{"formula": "Zn₂AgMg", "sg": "Pmmn", "xc": "r2SCAN meta-GGA", "field gradient Vzz (Mg) [×10²¹ V/m²]": 0.39, "field gradient's asymmetry (Mg)": 0.24, "quadrupole coupling size (Mg) [MHz]": 1.86, "highest NQR line (Mg) [MHz]": 0.551, "field gradient Vzz (Ag) [×10²¹ V/m²]": -1.37, "field gradient's asymmetry (Ag)": 0.08}
{"formula": "Aurivillius-phase SrBi2Ta2O9", "sg": "Cmc21", "xc": "GW (G0W0 from r²SCAN)", "computed band gap [eV]": 4.2, "lab value": "band gap = 3.94 eV (photoconductivity)"}